Calculated properties

compound & case & method & remark & result \\
\hline
self-trapped holes (a peroxide at charge +2) in amorphous In-Ga-Zn oxide (In:Ga:Zn = 5:1:3) & on atoms within a few Å of an O site at the top of the valence band, originally bonded to Zn at 1.90 Å, Zn at 1.94 Å, Zn at 1.95 Å, In at 2.64 Å, Fermi level at the conduction band minimum, against the perfect film & HSE06 (relaxed in HSE06) & a learned potential made the glass; not checked against measurements, and a related check on crystals missed; one site in one model & E$_{form}$, charge state +2 2.22 eV; E$_{form}$, charge state +1 1.30 eV \\
PH$_{2}$* on Ru(0001) & - & r²SCAN+rVV10//rev-vdW-DF2 & the same calculation in rev-vdW-DF2 missed its lab check & formation energy relative to PH$_{3}$(g) and H$_{2}$(g) -2.48 eV \\